Li2InSn (Fm-3m), at 8 GPa | PBEsol | lowest zone-center optical phonon frequency (negative if imaginary) 111.4 cm-1
Ge2ZrTiO6 (I4mm) | MACE-MPA-0 (machine-learned potential) | lowest zone-center optical phonon frequency (negative if imaginary) -161.5 cm-1
Cu<sub>7</sub>NaO<sub>4</sub> (C2/m) | PBEsol | lowest zone-center optical phonon frequency (negative if imaginary) 31.67 cm-1
SnSi<sub>3</sub>C<sub>2</sub>Ge<sub>2</sub> (Cmm2) | PET-MAD-S 1.6 (machine-learned potential) (remark: doubtful: it relaxed to a cell whose proportions differ from the given one's by over 8%) | lowest zone-center optical phonon frequency (negative if imaginary) 109.6 cm-1
AlAg<sub>2</sub>Li (P4/mmm), biaxially strained by +0.5% in the (001) plane | MACE-MPA-0 (machine-learned potential) | lowest zone-center optical phonon frequency (negative if imaginary) 78.22 cm-1
beta-tritin tetranitride (P6<sub>3</sub>/m) | MACE-MPA-0 (machine-learned potential) | lowest zone-center optical phonon frequency (negative if imaginary) -47.01 cm-1
h-magnesium monoxide, P = 16 GPa | LDA | lowest zone-center optical phonon frequency (negative if imaginary) 304.1 cm-1
TiSe2 (P63/mmc) | rVV10 | lowest zone-center optical phonon frequency (negative if imaginary) 21.16 cm-1
monoclinic nickel tungsten oxide, +1% strain applied along the [100] axis | PBEsol (remark: not the ground state) | lowest zone-center optical phonon frequency (negative if imaginary) 97.38 cm-1
LuGaO<sub>3</sub> (R32) | PBE | lowest zone-center optical phonon frequency (negative if imaginary) 114.1 cm-1
KO<sub>3</sub>Br (R3m) | PBE | lowest zone-center optical phonon frequency (negative if imaginary) 66.79 cm-1 | ε<sub>∞</sub> (isotropic average) 2.721 | polarization-averaged long-wavelength refractive index 1.650 | optical anisotropy Δn (n<sub>e</sub> − n<sub>o</sub>) -0.141 [observed: refractive index 1.678 (trigonal, at 589 nm, in the basal plane)]
In<sub>7</sub>BAs<sub>8</sub> (Pmm2) | PET-OMAD-S (machine-learned potential) | lowest zone-center optical phonon frequency (negative if imaginary) 34.02 cm-1
K6BiSbO8 (P2) | MACE-MPA-0 (machine-learned potential) | lowest zone-center optical phonon frequency (negative if imaginary) -29.87 cm-1
Ga2Al2AsSb3 (R3m), -0.75% uniaxial strain along [0001] | PBEsol | lowest zone-center optical phonon frequency (negative if imaginary) 36.12 cm-1
SnHf<sub>3</sub>O<sub>8</sub> (I-42m) | PBEsol | lowest zone-center optical phonon frequency (negative if imaginary) 52.06 cm-1 | ε<sub>∞</sub> (isotropic average) 5.097 | polarization-averaged long-wavelength refractive index 2.258 | optical anisotropy Δn (n<sub>e</sub> − n<sub>o</sub>) -0.097
wurtzite SiGe, +2% strain applied along the [1-100] axis | PW91 | lowest zone-center optical phonon frequency (negative if imaginary) 66.37 cm-1
Mg<sub>3</sub>BIn (Pm-3m) | MACE-MPA-0 (machine-learned potential) | lowest zone-center optical phonon frequency (negative if imaginary) 77.72 cm-1
Na2CsS3 (Amm2) | PET-MAD-S 1.6 (machine-learned potential) | lowest zone-center optical phonon frequency (negative if imaginary) -43.48 cm-1
MgCdTe2 (P3m1), -0.75% biaxial strain in the (0001) plane | PBEsol | lowest zone-center optical phonon frequency (negative if imaginary) 30.97 cm-1 | ε<sub>∞</sub> (isotropic average) 6.913
Ga<sub>4</sub>Te<sub>3</sub>S (P3m1), biaxially strained by -1% in the (0001) plane | PBE+D3(BJ) | lowest zone-center optical phonon frequency (negative if imaginary) 19.89 cm-1
wurtzite GaP (P63mc), +0.8% uniaxial strain along [11-20] | PBEsol | lowest zone-center optical phonon frequency (negative if imaginary) 73.15 cm-1
MnWSi2 (Amm2) | PET-OMat-S (machine-learned potential) | lowest zone-center optical phonon frequency (negative if imaginary) 182.5 cm-1
potassium lutetium sulfide (R-3m), biaxially strained by -3% in the (10-10) plane | PBEsol | lowest zone-center optical phonon frequency (negative if imaginary) 111.3 cm-1 | ε<sub>∞</sub> (isotropic average) 5.316 | polarization-averaged long-wavelength refractive index 2.305
fluorite-type CoSi2 (Fm-3m), -2% biaxial strain in the (001) plane | GFN1-xTB (tight binding) | lowest zone-center optical phonon frequency (negative if imaginary) 280.3 cm-1
NiPt<sub>3</sub>Si<sub>4</sub> (Pm) | SevenNet-0 (machine-learned potential) | lowest zone-center optical phonon frequency (negative if imaginary) 35.26 cm-1
Ge2Ga2Te5 (P-3m1) | rVV10 | lowest zone-center optical phonon frequency (negative if imaginary) -58.10 cm-1
Ag<sub>4</sub>Y<sub>3</sub> (R-3) | PET-OMat-S (machine-learned potential) | lowest zone-center optical phonon frequency (negative if imaginary) 36.12 cm-1
Al3PAs2 (I-4m2), +0.75% uniaxial strain along [100] | LDA | lowest zone-center optical phonon frequency (negative if imaginary) 90.09 cm-1 | ε<sub>∞</sub> (isotropic average) 9.121 | polarization-averaged long-wavelength refractive index 3.020
Cd2SnO4 (Pbam) | r2SCAN | lowest zone-center optical phonon frequency (negative if imaginary) 76.93 cm-1
ZnHgTe<sub>2</sub> (P3m1) | PBEsol | lowest zone-center optical phonon frequency (negative if imaginary) 22.09 cm-1
rutile SnO2 (P42/mnm), at 4 GPa | MACE-MPA-0+D3(BJ) (machine-learned potential) | lowest zone-center optical phonon frequency (negative if imaginary) 78.42 cm-1
maldonite (BiAu<sub>2</sub>), P = 0.5 GPa | PBE | lowest zone-center optical phonon frequency (negative if imaginary) 15.69 cm-1